Computed values

- hexagonal ZrWN2 (P-6): TPSS volume 11.8 Å³/atom
- monoclinic Ag4Sn (C2/m), +2.4% biaxial strain parallel to (100): MACE-MPA-0 (machine-learned potential) volume 19.4 Å³/atom
- FeGaIn (Pmmm), spins alternating (001) planes: DFT-PBEsol volume 16.9 Å³/atom
- tetragonal NbRu5Al4 (P4/mmm): r²SCAN+SOC D(E) averaged from about 0.2 eV below to about 0.2 eV above E_F 0.569 states/eV per atom
- monoclinic TaSn3S6Se2 (Pm): MGGAC (remark: doubtful: the average over energy may be far from the value at the Fermi level itself, and can even change the other way) D(E) averaged from about 0.4 eV below to about 0.4 eV above E_F 0.164 states/eV per atom
- RbKGe2H6 (Pm): DFT-r2SCAN formation energy from the elements -0.18 eV per atom
- CdHg3S4 (R3m), -1.2% uniaxial strain along [11-20]: DFT-r2SCAN volume 25.9 Å³/atom
- monoclinic CoCu (C2): WC volume 10.9 Å³/atom
- hexagonal Ru2BC (P-6m2): PBEsol+DMFT largest persistent d-electron local moment in the paramagnet 0.137 Bohr magnetons, highest instantaneous on-site magnetic moment of the d electrons 1.618 Bohr magnetons, m*/m_band 1.137
- triclinic C5H9I4Hg2NO2 (P1): rVV10 formation energy from the elements -0.45 eV per atom
- tetragonal LaCoAs (I4_1md): MACE-MPA-0 (machine-learned potential) lowest zone-center optical phonon frequency (negative if imaginary) 59.90 1/cm
- tetragonal CsNa2TaSe4 (I-42m), in the unit cell of CsNa2VSe4: DFT-HSE06 calculated E_g 2.94 eV
- triclinic Ti2Co3NiSiGe3 (P1), +2% axial strain in the [100] direction: r²SCAN+SOC D(E) averaged from about 0.2 eV below to about 0.2 eV above E_F 0.723 states/eV per atom
- Ni2VPO7 (Cm), spins up-up-down: DFT-r2SCAN largest on-site spin moment 1.620 Bohr magnetons, energy measured from the state obtained with initially parallel spins -0.285 meV per Ni atom
- Rb3TaTe4 (I-43m), +3.6% biaxial strain in the (001) plane, other dimensions held: DFT-r2SCAN CBM effective mass 0.86 m_0
- orthorhombic MgB4 (magnesium tetraboride) (Pnma), +2.4% biaxial strain parallel to (100): SCAN+rVV10 directionally averaged hole effective mass (harmonic mean) 0.345 m_0